Calculated properties

* monoclinic RaS2 (space group C2/c, monoclinic): r2SCAN+rVV10 (remark: doubtful) hole effective mass (harmonic mean over directions) 1.786 mₑ
* YInAl2N4 (space group I-4): PBEsol (remark: doubtful) hole effective mass (harmonic mean over directions) 1.336 mₑ
* In2MnHgF6 (space group Fm-3m): PBEsol hole effective mass (harmonic mean over directions) 2.254 mₑ, highest spin moment of any atom 2.586 μ_B
* rhombohedral Lu2Sc2InN5 (space group R3m, rhombohedral): r2SCAN hole effective mass (harmonic mean over directions) 0.429 mₑ
* ZnCdAl2I8 (space group P1): rVV10 hole effective mass (harmonic mean over directions) 2.422 mₑ, Hill shear modulus 6.75 GPa, E_Hill 17.16 GPa, ν_VRH 0.272
* MgCdHgTe3 (space group Cm): r2SCAN hole effective mass (harmonic mean over directions) 0.254 mₑ
* orthorhombic SnMg3SeTe3 (space group Pmm2, orthorhombic): optB88-vdW hole effective mass (harmonic mean over directions) 0.757 mₑ
* AuInS2 (space group P42/m): MN15-L hole effective mass (harmonic mean over directions) 1.003 mₑ
* rhombohedral Be2Zn3S3Se2 (space group R3m, rhombohedral): r2SCAN hole effective mass (harmonic mean over directions) 0.487 mₑ
* monoclinic Ba5SnS6 (space group C2/m, monoclinic): TASK (remark: doubtful) hole effective mass (harmonic mean over directions) 1.645 mₑ
* SrGaScS4 (space group P4/nbm): r2SCAN+D3(BJ)-ATM+SOC (remark: doubtful) hole effective mass (harmonic mean over directions) 1.509 mₑ
* Cs2Na3LiF6 (space group C2): PBEsol (remark: doubtful) hole effective mass (harmonic mean over directions) 2.100 mₑ